crystal & symmetry & system & experiment & theory & remark & result \\
\hline
Ti3CoPt2Si3 & P3m1 & +2% biaxial strain in the (0001) plane & - & HSE06 & - & electronic density of states near the Fermi level (within about 0.2 eV) 0.330 states/eV per atom \\
Ta4AuC2P & P-6m2 & - & - & r²SCAN & - & electronic density of states near the Fermi level (within about 0.2 eV) 0.373 states/eV per atom \\
KRuO3 & P21/m & - & - & r²SCAN & - & electronic density of states near the Fermi level (within about 0.2 eV) 0.309 states/eV per atom; maximum local spin moment 0.633 μB \\
Co4Ag3 & I4/mmm & - & - & HSE06 & - & electronic density of states near the Fermi level (within about 0.2 eV) 0.245 states/eV per atom; spin polarisation of the electronic states near the Fermi level -16.04 %; maximum local spin moment 2.111 μB \\
ordered Si0.5Sn0.5 & Fm-3m & - & - & WC & - & electronic density of states near the Fermi level (within about 0.2 eV) 0.535 states/eV per atom; average v_F 12.83 10⁵ m/s \\
MoAu2 & Immm & on the lattice of MoPd2 & - & LDA & - & electronic density of states near the Fermi level (within about 0.2 eV) 1.074 states/eV per atom; average v_F 3.253 10⁵ m/s \\
HfPt2Se5Te & P3m1 & - & - & r2SCAN+SOC & - & electronic density of states near the Fermi level (within about 0.2 eV) 0.133 states/eV per atom \\
ordered Mg3PdAl0.5Ga0.5 & Pmm2 & +1% uniaxial strain along [010], other dimensions held & - & vdW-DF-cx & - & electronic density of states near the Fermi level (within about 0.2 eV) 0.368 states/eV per atom \\
TaMo2S3Se3 & Cm & +1.5% biaxial strain in the (001) plane, other dimensions held & - & LDA & - & electronic density of states near the Fermi level (within about 0.2 eV) 0.346 states/eV per atom \\
CuCoSe2 & P-4m2 & - & - & rVV10 & not the ground state & electronic density of states near the Fermi level (within about 0.2 eV) 1.087 states/eV per atom; average v_F 2.516 10⁵ m/s; spin polarisation of the electronic states near the Fermi level -31.47 %; VRH shear modulus G 15.03 GPa; VRH-averaged elastic modulus E 38.84 GPa; second-order elastic constant C11 72.95 GPa \\
RuPt4Ni3 & I4/mmm & - & - & PBEsol & - & electronic density of states near the Fermi level (within about 0.2 eV) 1.608 states/eV per atom; spin polarisation of the electronic states near the Fermi level -33.29 %; VRH shear modulus G 114.6 GPa; VRH-averaged elastic modulus E 300.4 GPa; second-order elastic constant C11 379.5 GPa; second-order elastic constant C12 229.1 GPa \\
MnPd2 & C2/m & - & MnPd2 (orthorhombic, Pnma): ordered moment = 4 μB (powder, for Mn, sample with 32 at% Mn, neutron diffraction) & AM05 & - & electronic density of states near the Fermi level (within about 0.2 eV) 0.434 states/eV per atom; maximum local spin moment 4.020 μB \\
V2NbGe2 & P4/mbm & - & - & PBEsol & - & electronic density of states near the Fermi level (within about 0.2 eV) 0.900 states/eV per atom \\
LaSrZn2Sn2 & P-3m1 & - & - & PBEsol & - & electronic density of states near the Fermi level (within about 0.2 eV) 0.384 states/eV per atom \\
Sc2GaSb & Cmcm & -2.4% uniaxial strain along [001] & - & r²SCAN & - & electronic density of states near the Fermi level (within about 0.2 eV) 0.444 states/eV per atom; ΔE vs. the undeformed cell 4.199 meV atom⁻¹; σ_uniaxial (tensile > 0) -2.250 GPa \\
Mn7CuN2 & P4/mmm & - & - & r²SCAN & - & electronic density of states near the Fermi level (within about 0.2 eV) 0.537 states/eV per atom; spin polarisation of the electronic states near the Fermi level -50.96 %; maximum local spin moment 3.890 μB \\
MgCo2B2 & I4/mmm & - & - & PBEsol & - & electronic density of states near the Fermi level (within about 0.2 eV) 0.290 states/eV per atom; VRH shear modulus G 114.9 GPa; VRH-averaged elastic modulus E 288.8 GPa; second-order elastic constant C11 317.4 GPa; second-order elastic constant C12 156.8 GPa; second-order elastic constant C13 126.7 GPa \\
Cu2CoAl4 & P4/mmm & - & - & rev-vdW-DF2 & - & electronic density of states near the Fermi level (within about 0.2 eV) 0.419 states/eV per atom \\
Zr2FeCoNi2GaAl & Pmm2 & - & - & r²SCAN & - & electronic density of states near the Fermi level (within about 0.2 eV) 0.365 states/eV per atom; spin polarisation of the electronic states near the Fermi level 79.40 %; maximum local spin moment 1.392 μB \\
Y2TiIrSi2 & P-4m2 & - & - & r²SCAN & doubtful & electronic density of states near the Fermi level (within about 0.2 eV) 0.448 states/eV per atom \\
DyLi2Pb & Fm-3m & on the lattice of DyPd2Pb & - & HSE06 & - & electronic density of states near the Fermi level (within about 0.2 eV) 0.982 states/eV per atom; spin polarisation of the electronic states near the Fermi level -88.76 %; maximum local spin moment 4.143 μB \\
Nb4Ru2Mo3 & P-3m1 & - & - & SCAN+rVV10 & - & electronic density of states near the Fermi level (within about 0.2 eV) 0.617 states/eV per atom \\
RuRh4Ni5 & P3m1 & +1.5% biaxial strain in the (0001) plane & - & r²SCAN & - & electronic density of states near the Fermi level (within about 0.2 eV) 1.353 states/eV per atom; spin polarisation of the electronic states near the Fermi level -35.34 %; maximum local spin moment 1.014 μB; ΔE vs. the undeformed cell 7.566 meV atom⁻¹; mean in-plane stress (negative in compression) 6.149 GPa \\
ordered Ge2.5Si0.5C2 & Imm2 & at 6 GPa & - & GFN1-xTB (tight binding) & - & electronic density of states near the Fermi level (within about 0.2 eV) 0.192 states/eV per atom \\
Fe2VCSn & P4/mmm & - & - & LAK & not the ground state & electronic density of states near the Fermi level (within about 0.2 eV) 0.629 states/eV per atom; spin polarisation of the electronic states near the Fermi level -70.56 %; maximum local spin moment 2.613 μB \\
W2Ru3IrCo2 & Pmm2 & - & - & PBEsol & - & electronic density of states near the Fermi level (within about 0.2 eV) 0.734 states/eV per atom \\
Zr8Pt & I4/mmm & on the lattice of Ta8Pt & - & PBEsol & - & electronic density of states near the Fermi level (within about 0.2 eV) 1.314 states/eV per atom \\
Ta2GaSe2 & R-3m & +0.75% biaxial strain in the (0001) plane & - & OFR2 & - & electronic density of states near the Fermi level (within about 0.2 eV) 0.449 states/eV per atom \\
MgSn2P2 & R-3m & - & - & r²SCAN & - & electronic density of states near the Fermi level (within about 0.2 eV) 0.250 states/eV per atom; VRH shear modulus G 32.15 GPa; VRH-averaged elastic modulus E 80.54 GPa; second-order elastic constant C11 108.4 GPa; second-order elastic constant C12 45.86 GPa; second-order elastic constant C13 29.44 GPa \\
Fe3S4 & R-3m & - & - & rVV10 & doubtful & electronic density of states near the Fermi level (within about 0.2 eV) 1.031 states/eV per atom; spin polarisation of the electronic states near the Fermi level 51.07 % \\
Nb5Pb & Cmmm & +1.2% shear strain between [001] and [100] & - & WC & - & electronic density of states near the Fermi level (within about 0.2 eV) 0.873 states/eV per atom \\
VCo4Si5 & P3m1 & - & - & PBEsol & - & electronic density of states near the Fermi level (within about 0.2 eV) 0.559 states/eV per atom \\